Calculated properties

Compound; Case; Method; Remark; Result
Al adatom on the Rh(111) surface with an initial Al areal density of 11.4 nm⁻²; 1.57 nm² of surface per periodic cell; RPBE//rev-vdW-DF2; "the same calculation in rev-vdW-DF2 missed its lab check on clean surfaces; the surface itself rearranges; the layer has a lower arrangement that the search missed; the search may have missed a lower arrangement of the layer"; formation energy (against Al(s)) -0.87 eV
interstitially incorporated O close to where the SiO₂ film meets the 4H-SiC(112̄0) substrate; d = 1.0 Å into a-SiO₂ (interface 2), coordination 2 Si for charge +2 and 2 Si for charge -2, Fermi level at the 4H-SiC valence-band maximum, μ from O₂ molecules; HSE; "one site in one model; not checked against measurements"; formation energy (charge 0) -0.82 eV
an N vacancy near the interface of SiO2 on Si3N4; 1.1 Å into the amorphous SiO2 from interface 1, at a site bonded to 3 Si, Fermi level at the VBM of amorphous Si3N4, against N2 molecules; HSE; "one site in one model; the defect moves or rebonds away from this site; its rebonding leaves an atom further out short of a bond; not converged with the cell's size; not checked against measurements"; formation energy (charge 0) 2.63 eV
CH₃CC adsorbate on the Co/Si-terminated CoSi₂(110) facet; -; optB88-vdW//rev-vdW-DF2; the same calculation in rev-vdW-DF2 missed its lab check; formation energy (against CH4(g) and H2(g)) 3.49 eV
CH₃O adsorbate on Ru(101̄5) predosed with 2.2 tmm per square nanometre; 1.35 nm² cell, tmm: trimethylenemethane; optB88-vdW//rev-vdW-DF2; "the same calculation in rev-vdW-DF2 missed its lab check on clean surfaces; the layer rearranges into a lower form than its reference; the search may have missed a lower arrangement of the layer"; "formation energy (against CH4(g), H2O(g) and H2(g)) 0.04 eV; change in adsorption energy from the clean surface (positive if weaker) 0.15 eV"
AlH(N(CH3)3) adsorbed on Al/Cu-terminated η2-CuAl(001) (axes b < c < a); -; optB88-vdW//rev-vdW-DF2; the same calculation in rev-vdW-DF2 missed its lab check; formation energy (against Al(s), CH4(g), NH3(g) and H2(g)) 1.11 eV
HfH(cyclo[CCHCHCHCH])Cp(NH)Cl adsorbed on Hf/N-terminated HfN(100); -; optB88-vdW//rev-vdW-DF2; "the same calculation in rev-vdW-DF2 missed its lab check; some starts fell apart, so it may be short-lived"; formation energy (against Hf(s), CH4(g), HCl(g), NH3(g) and H2(g)) 2.93 eV
Zr(cyclo[C(CH3)CHCCHCH])(CH3O)(MeCp)(CH3) adsorbed on Al-terminated D023-ZrAl3(110); -; rev-vdW-DF2; this method missed its lab check; formation energy (against Zr(s), CH4(g), H2O(g) and H2(g)) 9.78 eV
AlH₃Cl adsorbate on the Al/Ru-terminated RuAl(110) facet; -; r²SCAN+rVV10//rev-vdW-DF2; "the same calculation in rev-vdW-DF2 missed its lab check; the slab's lower magnetic state isn't used"; formation energy (against Al(s), HCl(g) and H2(g)) -4.11 eV
SiH₃ adsorbed on the Si-terminated (111) face of NiSi₂ after preadsorption of 5.2 CH₂CHCH₂ species per nm²; 1.15 nm² of surface per periodic cell; rev-vdW-DF2; "this method missed its lab check on clean surfaces; the surface itself rearranges; the layer has a lower arrangement that the search missed; the search may have missed a lower arrangement of the layer"; "formation energy (against SiH4(g) and H2(g)) -0.16 eV; change in adsorption energy from the clean surface (positive if weaker) 0.49 eV"
O_i in low-density a-InGaZnO₄ (ρ = 5.53 g/cm³); at a site where it rests at charge 0 as a peroxide ion, with O bonded to Ga at 1.86 Å, and O bonded to Zn at 2.12 Å, Zn at 2.14 Å, In at 2.22 Å, Fermi level at the conduction band minimum, against ½O2; DD-PBE0; "a learned potential made the glass; not checked against measurements, and a related check on crystals missed; a single hole may be bound too weakly; one site in one model"; formation energy (charge -1) -0.53 eV
interstitially incorporated O close to where an amorphous Al₂O₃ film meets bixbyite-phase In₂O₃(001); 0.0 Å into the amorphous Al2O3 from interface 2, bonded to 2 Al + 1 O at charge +2, bonded to 4 In at charge -2, Fermi level at the VBM of bixbyite In2O3, against O2 molecules; HISS; "one site in one model; its depth differs with its charge; not checked against measurements"; formation energy (charge -1) 4.88 eV
Cl at an interstitial site in amorphous In-Ga oxide (In:Ga = 1:2 at. ratio); site where the -1 charge state is a chloride anion, Cl coordinated to one Ga at 2.45 Å and two In at 2.84 and 2.99 Å, EF at the conduction band edge, with respect to 1/2 Cl₂; HISS; "a learned potential made the glass; not checked against measurements; one site in one model; includes a lasting rearrangement of the glass"; formation energy (charge -1) -1.25 eV
hydrogen adatom on Si-terminated IrSi(011) (lattice axes b < a < c) bearing 10.2 preadsorbed P atoms per square nanometre; 1.57 nm² of surface per periodic cell; rev-vdW-DF2; "this method missed its lab check on clean surfaces; the surface itself rearranges"; "formation energy (against H2(g)) -0.14 eV; change in adsorption energy from the clean surface (positive if weaker) 0.22 eV"
NH₂ on Al/Co-terminated CoAl(110) in the presence of preadsorbed Al(CH₃) (6.6 × 10¹⁴ cm⁻²); 0.91 nm² of surface per periodic cell; RPBE//rev-vdW-DF2; "the same calculation in rev-vdW-DF2 missed its lab check on clean surfaces; the layer rearranges into a higher form than its reference, and a lower one may exist"; "formation energy (against NH3(g) and H2(g)) 0.91 eV; change in adsorption energy from the clean surface (positive if weaker) 1.02 eV"
fluorine interstitial near the heterointerface of an amorphous Al₂O₃ film on amorphous InGaZn₄O₇; 5.3 Å into the amorphous Al2O3 from interface 1, bonded to 2 Al at charge +1, bonded to 1 Al at charge -1, Fermi level at the VBM of amorphous InGaZn4O7, against F2 molecules; HISS; "one site in one model; includes a wider rearrangement of the stack; not checked against measurements"; "formation energy (charge +1) -2.30 eV; formation energy (charge 0) -0.86 eV"
atomic H on Cl-precovered Ir(111) (7.8 Cl/nm²); 1.03 nm² of surface per periodic cell; rev-vdW-DF2; "this method missed its lab check on clean surfaces; the search may have missed a lower arrangement of the layer"; "formation energy (against H2(g)) -0.16 eV; change in adsorption energy from the clean surface (positive if weaker) 0.34 eV"
atomic H adsorbed on Mo(321) precovered with 16.2 B per nm²; 1.11 nm² cell; RPBE//rev-vdW-DF2; "the same calculation in rev-vdW-DF2 missed its lab check on clean surfaces; the search may have missed a lower arrangement of the layer"; "formation energy (against H2(g)) -0.48 eV; change in adsorption energy from the clean surface (positive if weaker) 0.21 eV"
an O vacancy holding one H in amorphous Sn-Zn oxide (Sn:Zn = 1:2); mean over sites, Fermi level at the conduction band minimum, against ½O2 and ½H2; r²SCAN; "a learned potential made the glass; not checked against measurements"; formation energy (charge +1) 3.11 eV
interstitial O in amorphous In-Ga-Zn-O with an In:Ga:Zn atomic ratio of 2:1:1; site hosting a peroxide (O₂²⁻) unit at defect charge 0, one O lying 2.12 and 2.22 Å from two In, the other 2.01 Å from Zn and 2.16 Å from In, electron chemical potential at the CBM, ½O₂ reference state; HISS; "a learned potential made the glass; not checked against measurements, and a related check on crystals missed; one site in one model"; formation energy (charge -2) -1.12 eV
NH₂N adsorbate on Pt(111); -; optB88-vdW//rev-vdW-DF2; the same calculation in rev-vdW-DF2 missed its lab check; formation energy (against NH3(g) and H2(g)) 1.39 eV
H adatom on Si-terminated RhSi(011) (MnP type, b < a < c setting) with 18.9 F nm⁻² preadsorbed; 1.58 nm² of surface per periodic cell; optB88-vdW//rev-vdW-DF2; "the same calculation in rev-vdW-DF2 missed its lab check on clean surfaces; the surface itself rearranges; the layer rearranges into a lower form than its reference; an adsorbed state may be short-lived; may include a further rebuilding of the surface"; "formation energy (against H2(g)) 2.52 eV; change in adsorption energy from the clean surface (positive if weaker) 2.83 eV"
As_Al defect near the Al₂O₃/In₀.₅Ga₀.₅As(001) interface with cation termination; 1.5 Å into the amorphous Al2O3 from interface 1, the upper cation-terminated (001) face of In0.5Ga0.5As against Al2O3, at a site bonded to 4 O, Fermi level at the VBM of In0.5Ga0.5As, against grey As and fcc Al; HSE; "one site in one model; not converged with the cell's size; a hybrid's energy for a metal is a doubtful reference; not checked against measurements"; formation energy (charge -1) 5.54 eV
interstitial O near the interface of amorphous Al2O3 on β-Ga2O3(-201); 4.2 Å into the β-Ga2O3 from interface 1, bonded to 2 O at charge +2, bonded to 3 Ga at charge -2, Fermi level at the VBM of β-Ga2O3, against O2 molecules; HISS; "one site in one model; not checked against measurements"; "formation energy (charge +2) -1.01 eV; formation energy (charge 0) 2.22 eV; formation energy (charge -1) 6.53 eV"